1. dissociation of adsorbed N2H4 into 2 adsorbed NH2 on Mo(110) with 12.5 preadsorbed CO per nm², supercell area of 1.12 nm²: harmonic transition-state theory on optB88-vdW//rev-vdW-DF2 (remark: the same calculation in rev-vdW-DF2 missed its lab check on clean surfaces' barriers) log10 of the forward rate constant in s⁻¹ (200 °C) 2.1, log10 of the forward rate constant in s⁻¹ (300 °C) 4.1, log10 of the forward rate constant in s⁻¹ (400 °C) 5.5, log10 of the backward rate constant in s⁻¹ (300 °C, per site at unit coverages) -8.0
2. reaction IrCp(CO)2* → Ir(cyclo[CCHCHCHCH])(CO)2* + H* on Ir(211) precovered with 7.7 NH per nm², supercell area of 1.82 nm²: harmonic transition-state theory on RPBE//rev-vdW-DF2 (remark: may be too fast, as any rise to the separated fragments isn't counted) log10 of the forward rate constant in s⁻¹ (200 °C) 2.8, log10 of the forward rate constant in s⁻¹ (300 °C) 4.6, log10 of the forward rate constant in s⁻¹ (400 °C) 5.8, log10 of the reaction probability per collision from the gas (300 °C, if the layer doesn't block it) -13.5
3. dissociation step N2(a) → 2 N(a) over Ru(10-15) with an adlayer of 8.9 NH per nm², supercell area of 1.35 nm²: harmonic transition-state theory on rev-vdW-DF2 (remark: this method missed its lab check on clean surfaces' barriers; the barrier may be too high, as the path starts above the reactants' lowest state) log10 of the forward rate constant in s⁻¹ (200 °C) 1.9, log10 of the forward rate constant in s⁻¹ (300 °C) 3.6, log10 of the forward rate constant in s⁻¹ (400 °C) 4.8, log10 of the reaction probability per collision from the gas (300 °C, if the layer doesn't block it) -10.7
4. reaction Rh(EtCp)(cod)* → Rh(cyclo[CH2CH2CHCHCH2CHCHCH])(EtCp)* + H* on Rh(111) precovered with 10.2 H per nm², 1.57 nm² cell, cod: 1,5-cyclooctadiene: harmonic transition-state theory on r²SCAN+rVV10//rev-vdW-DF2 (remark: the same calculation in rev-vdW-DF2 missed its lab check on clean surfaces' barriers; the slab's lower magnetic state isn't used; may be too fast, as any rise to the separated fragments isn't counted) log10 of the forward rate constant in s⁻¹ (200 °C) 8.2, log10 of the forward rate constant in s⁻¹ (300 °C) 9.0, log10 of the forward rate constant in s⁻¹ (400 °C) 9.6